First-principles data

Crystal & Symmetry & Functional & Phonon energy at which the cumulative resistivity at 77 K reaches 50% of its total [meV] \\
\hline
La3Ni4Si4 & Immm & r2SCAN & 11 \\
filled β-Mn-type Mo3Pd2N & - & r2SCAN & 19 \\
Sm2Pd2Cd & P4/mbm & r2SCAN & 9.0 \\
Pd3Te4 & Fd-3m & PBEsol + SOC & 8.7 \\
YSc4O & Cmcm & r2SCAN & 12 \\
HoNi4B & P6/mmm & r2SCAN & 14 \\
Ni3Sn4 & C2/m & PBEsol + SOC & 14 \\
LaRu2PN & Cmcm & r2SCAN & 12 \\
Y4Sb3Te & Pmmm & r2SCAN & 16 \\
TaW & P21/m & PBEsol + SOC & 18 \\
Ca6Sn2ON & Fm-3m & r2SCAN & 12 \\
Zr2Zn3Ga3 & Pmmm & r2SCAN & 16 \\
ErRh2Si2 & I4/mmm & r2SCAN & 12 \\
CaMgAu5 & I-4m2 & PBEsol + SOC & 7.7 \\
Pd5Se4 & P21/c & PBEsol & 10 \\
BaAu2 & P6/mmm & PBEsol + SOC & 5.7 \\
SrCu2Ga & R-3m & r2SCAN & 8.3 \\
HfAl4C4 & P-3m1 & r2SCAN & 14 \\
ScNiGa2 & Cmcm & r2SCAN & 16 \\
Hf4AlC2S & P-6m2 & r2SCAN & 17 \\
Bi2InSe4 & R-3m & PBEsol + SOC & 7.1 \\
ordered CoPdAs0.5P0.5 & P4mm & r2SCAN & 13 \\
ordered Ta0.5Nb0.5Mn & P4/mmm & PBEsol + SOC & 18 \\
ScCu4Si2 & P42/mnm & r2SCAN & 14 \\
Ca3Ni7B2 & R-3m & r2SCAN & 18 \\
Mg5In2 & Ibam & r2SCAN & 9.0 \\
ThPd2Ge2 & I4/mmm & r2SCAN & 8.3 \\
tungsten aluminium boride MAB phase & - & PBEsol + SOC & 16 \\
Sc3Si5 & P-62m & r2SCAN & 18 \\
yttrium tetraboride (YB4) & P4/mbm & r2SCAN & 18 \\
DyPdGa & Pnma & r2SCAN & 8.9 \\
Pd6Sn2As & P-62m & PBEsol + SOC & 6.6 \\